Computed values

PBEsol ΔSCF on r2SCAN+rVV10 geometries run on clean RuAl(110), surface Ru atom (bonded to 6 Al and 4 Ru, and to N of the adsorbate; 0.2 Å above the adsorbate-free surface's top heavy atom) beside reacted SiH(NMe2)3 (split into C6H18N3Si (on Ru) and H (on Ru)), adsorbed at a surface density of 1.00 × 10¹⁴ per cm² (remark: its lab check passed, but had no case like this; other products may be lower) finished: XPS chemical shift of Ru 3d5/2 from the substrate component = 0.23 eV